At the optB86b-vdW on r²SCAN geometries level, Bi replacing Ta in TiTaN2 in I4_1/amd, no. 141 (alloy with an ordered atomic arrangement) (remark: not checked against measurements) shows a solution energy (against bulk Bi and bulk Ta) of 7.13 eV.